Simulation summary

At the EAM (force field) level, tetragonal Zr2CoAl8 (space group P4/mmm) (remark: doubtful: it relaxed to a cell whose proportions differ from the given one's by over 8%) shows a bulk modulus of 60 GPa. At the DFT (PBEsol) level, rhombohedral Ba2BiI (space group R-3m) shows a bulk modulus of 22 GPa. At the PET-MAD-S 1.6 (machine-learned potential) level, hexagonal BaGeSb (space group P-6m2) shows a bulk modulus of 39 GPa. At the PET-OMAD-S (machine-learned potential) level, Cu2SiSeS3 (space group P1) shows a bulk modulus of 46 GPa. According to DFT (PBEsol), tetragonal YSc4 (space group I4/mmm) has a bulk modulus of 51 GPa. According to DFT (PBEsol), SrTa2O6 (space group P4/mmm) has a bulk modulus of 212 GPa. At the PET-OMat-S (machine-learned potential) level, orthorhombic Cu2CdSnS2Te2 (space group Fmm2) shows a bulk modulus of 51 GPa. According to DFT (PBEsol), rhombohedral B7N6P (space group R3m) has a bulk modulus of 321 GPa. According to PET-OMat-S (machine-learned potential), tetragonal BaCdAu2Ga (space group I-4m2) has a bulk modulus of 51 GPa. At the PET-OMat-S (machine-learned potential) level, trigonal Ni2CuAl2 (space group P3m1) shows a bulk modulus of 134 GPa. According to PET-OMat-S+D3(BJ) (machine-learned potential), monoclinic Na2LiAg2AuC6 (space group C2) has a bulk modulus of 33 GPa. According to PET-MAD-S 1.6 (machine-learned potential), BaAu2GaGe (space group I-4m2) has a bulk modulus of 65 GPa. At the HISS+SOC level, BaAu2Si2 (space group I4/mmm) shows a bulk modulus of 92 GPa. At the DFT (PBEsol) level, MgRuIrGe (space group F-43m) shows a bulk modulus of 209 GPa. At the MACE-MPA-0 (machine-learned potential) level, tetragonal MgZn4Te5 (space group I-4m2) shows a bulk modulus of 44 GPa. At the DFT (r2SCAN) level, trigonal Zr2CN4 (space group P-3m1) shows a bulk modulus of 171 GPa. According to PET-OMAD-S (machine-learned potential), cubic GaSbO4 (space group F-43m) has a bulk modulus of 88 GPa. According to DFT (PBEsol), monoclinic Cs2Li2SnO4 (space group C2/m) has a bulk modulus of 66 GPa. According to DFT (PBEsol), hexagonal MoNiSn (space group P63/mmc) has a bulk modulus of 197 GPa. At the DFT (PBEsol) level, CuAgGa4As2S4 (space group C222) shows a bulk modulus of 74 GPa. At the PET-OMAD-S (machine-learned potential) level, hexagonal YNbN2 (space group P63/mmc) shows a bulk modulus of 227 GPa. According to Stillinger-Weber (force field), tetragonal Cd4HgSeTe4 (space group I-4) has a bulk modulus of 45 GPa. At the DFT (PBEsol) level, monoclinic Zn2HgSe2Te (space group Cm) (remark: doubtful: it relaxed to a cell whose proportions differ from the given one's by over 8%) shows a bulk modulus of 53 GPa. According to PET-OMAD-S+D3(BJ) (machine-learned potential), rhombohedral ScGeSe3 (space group R-3) has a bulk modulus of 41 GPa.